Within r2SCAN with HSE06's shift, SiAlON glass (34.2 at.% Si, 3.4 at.% Al, 40.6 at.% O and 21.9 at.% N) (remark: a learned potential made the glass) is found to have a calculated Tauc gap of 5.49 eV and a refractive index at 633 nm of 1.711. Within r2SCAN with HSE06's shift, As–Sb–Te–Se glass (25 at.% As, 15 at.% Sb, 35 at.% Te and 25 at.% Se) (remark: a learned potential made the glass; this method failed a lab check: Tauc gap, between like materials) is found to have a calculated Tauc gap of 0.935 eV.